| crystal | symmetry | system | method | result |
|---|---|---|---|---|
| Ba2NBr | R-3m, #166 | - | HSEsol | cell volume per atom 28.2 Å³ per atom |
| SrIrIn | Pnma, #62 | no spin | DFT-r2SCAN | compression modulus 79 GPa |
| Mg2TiNbSn2 | P-4m2, #115 | - | DFT-r2SCAN | calculated bandgap 0.00 eV |
| Ca2MnO3Cl | P4/nmm, #129 | - | DFT-r2SCAN | max. atomic moment 3.03 μ_B; magnetic polarization J 0.00 T; FM stabilisation energy against the most favourable competing order -25 meV per magnetic atom |